Computed values

Within PET-OMAD-S (machine-learned potential), Al2Ga3InP6 (Cm) is found to have a Hill shear modulus of 39.73 GPa, an isotropic Young's modulus in the Voigt–Reuss–Hill (VRH) scheme of 101.7 GPa, a polycrystalline Poisson's ratio ν (Hill average) of 0.280, a Vickers hardness predicted by an empirical model of 5.999 GPa, a longitudinal acoustic velocity (polycrystalline average) of 5.928 km s⁻¹ and a transverse acoustic velocity vT in polycrystalline form of 3.275 km s⁻¹.
Within GW (G₀W₀@r²SCAN), ordered Mg0.6Hg0.4Se (R3m) is found to have a calculated band gap of 1.37 eV.
Au2VZr5 (P-4m2) was studied in hybrid DFT (HSE06) (remark: not the ground state), where its volume equals 20.1 Å^3/atom.
Within DFT-PBEsol, AlAsO4 (aluminium arsenate) (I4_1/amd) (remark: doubtful) is found to have a hole effective mass (harmonic mean over directions) of 1.635 mₑ.
Pt3V (Pm-3m) (-3% uniaxial strain along [001]) was studied in hybrid DFT (HSE06), where its calculated band gap equals 0.00 eV.
Within SOGGA, ordered Si0.5Ge0.125Sn0.375 (P2) (+1.2% uniaxial strain along [001]) is found to have a volume of 25.1 Å^3/atom.
Within PBEsol+D3, Be2Mg2STe3 (P-4m2) is found to have a volume of 24.2 Å^3/atom.
Within DFT (r2SCAN), AlCaIr2Ta (I-4m2) is found to have an out-of-plane (c-axis) ρλ product of 12.79 10⁻¹⁶ Ω m².